Simulation summary

Within LAK on r2SCAN geometries, SiGe (F-43m) with Bi replacing 3.7% of the Si atoms (8.7×10²⁰ cm⁻³) (ordered alloy, periodic array of neutral dopants, at the undoped r2SCAN lattice, no spin-orbit coupling) (remark: the same calculation in HSE06 missed its lab check) is found to have an electron effective mass from the plasma frequency of 0.406 m_0 and an ωp (unscreened) of 1.72 eV.